Calculated properties

Compound	Space group	Functional	Formation enthalpy [eV/atom]
NbPdTe4	P4/mcc	r2SCAN+rVV10	-0.36
Li2BeSiSe4	I-4	r2SCAN	-1.00
LaTh2ON3	R-3m	r2SCAN+rVV10	-2.30
ScHf2N	R-3m	r2SCAN	-1.08
NaZn5S5I	Pca21	r2SCANh	-1.07
Cu12Co2Te13	P1	r2SCAN	0.00
Ba6Mg19In4	F-43m	r2SCAN	-0.19
K3SbSe3S	R3c	r2SCAN+rVV10	-1.04
CaAlGeN3	P21	r2SCAN+rVV10	-1.15
TiAuAl2	P4/mmm	r2SCAN	-0.54
Ti3AlGeSi4	I41/amd	r2SCAN	-0.53
MgCdO2	R-3m	HSE06	-1.86
Cs8PdI6	I4/mmm	r2SCAN+rVV10	-1.40
NaTiSe4	P21/c	r2SCAN	-1.01
TaVNiPt5	P4/mmm	r2SCAN	-0.59
Hf5Ir2Cu3AlSn4	Imm2	r2SCAN	-0.57
Ba3La4O9	R3	HSE06	-3.12
Mg2ZnO3	P4/mmm	HSE06	-2.34
Ta4Mo3PtC6	P-6m2	r2SCAN	-0.40
BeAl2SnN4	Cm	r2SCAN	-1.03
IrSbO3	R-3	r2SCAN+rVV10	-0.92
actinium(III) oxide (Ac2O3)	I-42d	r2SCAN	-3.52
Sc2MnB6	Pbam	r2SCAN	-0.80
Rb5CoSe4	Cmc21	r2SCAN+rVV10	-1.04
MnAl2B	Pmmn	r2SCAN	-0.21
TiNb8Ga8Sb7	P4mm	r2SCAN+rVV10	-0.24
InGaO2(OH)2	P21/m	HSE06+D3	-1.57
SrCe2O2	I4/mmm	r2SCAN	-2.37
Mg3Al14O24	P-3m1	r2SCAN	-3.24
HfCuSi	Pnma	r2SCAN	-0.64
MoSiO5	P4/n	r2SCAN+U	-2.39
Au2In3	P63/mmc	r2SCAN	-0.30